First-principles data

AgHg₂InS₄ in I4̄2m, No. 121, +2% [001] uniaxial strain; r2SCAN meta-GGA (remark: without LO-TO splitting); highest-frequency Γ mode without LO–TO splitting: 305 1/cm